Computed values

When Sb replacing Mn in A-site-ordered perovskite CaCu3Mn4O12 (1 in 8) is calculated with PBEsol (remark: doubtful: the moment doesn't fit the electron count, so bands are partly filled on this k-mesh), the electronic density of states near the Fermi level (within about 0.4 eV) is 0.222 states/eV per atom, the spin polarization near E_F is 31.22 %, the net spin magnetisation per cell is 15.73 μB and the largest on-site spin moment is 2.400 μB.